Calculations on MgSc2SnO6 (space group R3) with r2SCAN yield a highest polar longitudinal frequency of 718 cm-1.
With r2SCAN+U and HSE06, we obtain for CsV(SO4)2 (space group P-3) a highest polar longitudinal frequency of 1273 cm-1.
Calculations on CaP (space group P-62m) with r2SCAN yield a highest polar longitudinal frequency of 332 cm-1.
With r2SCAN+U and HSE06, we obtain for KFeMo2O8 (space group P-3m1) a highest polar longitudinal frequency of 977 cm-1.
Calculations on YInS3 (space group Ama2) with r2SCAN and r2SCAN+rVV10 yield a highest polar longitudinal frequency of 388 cm-1.
With r2SCAN, we obtain for Li3Y(BO3)2 (space group P21/c) a highest polar longitudinal frequency of 1429 cm-1.
With r2SCAN, we obtain for NbOF3 (space group P212121) a highest polar longitudinal frequency of 1008 cm-1.
Calculations on HoAsO4 (space group I41/amd) with r2SCAN yield a highest polar longitudinal frequency of 940 cm-1.
With r2SCAN, we obtain for LiNO3 (space group R-3c) a highest polar longitudinal frequency of 1501 cm-1.
Calculations on Ba2LaGaSe5 (space group P-1) with r2SCAN and r2SCAN+rVV10 yield a highest polar longitudinal frequency of 280 cm-1.
Calculations on PbFeO(BO3) (space group Pnma) with r2SCAN+U and HSE06 yield a highest polar longitudinal frequency of 1310 cm-1.
With r2SCAN+U and HSE06, we obtain for Ba2YCoO5 (space group P21/c) a highest polar longitudinal frequency of 708 cm-1.
With r2SCAN and r2SCAN+rVV10, we obtain for Ba2Sr2Bi2O (space group I4/mmm) a highest polar longitudinal frequency of 284 cm-1.
With r2SCAN, we obtain for Cu2ZrSe2S (space group C2/m) a highest polar longitudinal frequency of 339 cm-1.
Calculations on KC3O3 (space group Fddd) with r2SCAN yield a highest polar longitudinal frequency of 1636 cm-1.
With r2SCAN, we obtain for Bi2PdO4 (space group P4/ncc) a highest polar longitudinal frequency of 581 cm-1.
With r2SCAN+U and HSE06, we obtain for Mg2NbVO6 (space group R3) a highest polar longitudinal frequency of 808 cm-1.
With r2SCAN, we obtain for UO2Cl2 (space group Pnma) a highest polar longitudinal frequency of 994 cm-1.
With r2SCAN and r2SCAN+rVV10, we obtain for GeAs4Se8 (space group F-43m) a highest polar longitudinal frequency of 272 cm-1.
With r2SCAN, we obtain for TmAgSe2 (space group P212121) a highest polar longitudinal frequency of 208 cm-1.
Calculations on ZrAuIn (space group F-43m) with r2SCAN yield a highest polar longitudinal frequency of 185 cm-1.
With r2SCAN, we obtain for YAg2BiS4 (space group P2/m) a highest polar longitudinal frequency of 272 cm-1.
Calculations on CaCd2Sb2 (space group P-3m1) with r2SCAN and r2SCAN+rVV10 yield a highest polar longitudinal frequency of 194 cm-1.
With r2SCAN and r2SCAN+rVV10, we obtain for TlTbSe2 (space group R-3m) a highest polar longitudinal frequency of 199 cm-1.